With DFT (r2SCAN), we obtain for the 18 O atoms (those within 4 Å of the defect) at an O vacancy with one H 3.6 Å away (charge -1; as H on metal; the missing O was bonded to 2 Ga and 1 Zn; the metals nearest to the vacant site are Ga at 1.5 Å, Ga at 1.6 Å, Zn at 2.1 Å, Ga at 3.2 Å and Ga at 3.2 Å) in amorphous Ga-Zn oxide (Ga:Zn = 2:1) (remark: not checked against measurements; a learned potential made the glass; metals trap two of the electrons; includes a lasting rearrangement of the glass; without the cell's charged background, about 0.2 eV higher per unit of positive charge) a mean initial-state ΔE_B(O 1s) relative to the same atoms with no defect of -0.05 eV.
With DFT (r2SCAN), we obtain for the 90 O atoms in In-Ga-Zn oxide (amorphous, 5:1:6 metal atomic ratio) (quenched structure 6, no defects) (remark: not checked against measurements; a learned potential made the glass) an initial-state contribution to the oxygen 1s binding-energy shift, averaged over the 5 sites bonded to 1 gallium and 2 zinc atoms and referenced to the average of all oxygen sites of -0.16 eV, a mean O 1s core-level binding-energy shift for the 4 sites with 2 In, 1 Ga and 1 Zn nearest neighbors (initial state, relative to the mean of all O sites) of 0.46 eV, an initial-state contribution to the oxygen 1s binding-energy shift, averaged over the 3 sites bonded to 2 indium and 1 zinc atoms and referenced to the average of all oxygen sites of -0.15 eV, an initial-state contribution to the oxygen 1s binding-energy shift, averaged over the 19 sites bonded to 2 indium and 2 zinc atoms and referenced to the average of all oxygen sites of 0.01 eV, an initial-state ΔBE(O 1s), avg. of the 6 atoms bonded to 3 In vs. avg. of all O of -0.49 eV and an initial-state contribution to the oxygen 1s binding-energy shift, averaged over the 9 sites bonded to 3 indium and 1 zinc atoms and referenced to the average of all oxygen sites of 0.01 eV.